First-principles data

| Compound | Symmetry | System | Method | Remark | Surface formation energy [J/m2] |
|---|---|---|---|---|---|
| In2O7V2(110) slab | C2/m, No. 12 | 10.3 Å film | vdW-DF-cx | doubtful: it includes the strain energy of another functional's geometry | 0.69 |
| Hf5Ga | Cmmm | (010) surface, 19.6 Å film | LDA | doubtful: it includes the strain energy of another functional's geometry | 2.12 |
| HfSi3Ta4(101) slab | I4/mcm, No. 140 | 4.5 Å film | optB88-vdW | doubtful: it includes the strain energy of another functional's geometry | 2.17 |
| Pb3Sn3S2Se4 | P-3m1 | (10-10) surface, 7.3 Å film | LDA | doubtful: it includes the strain energy of another functional's geometry | 0.46 |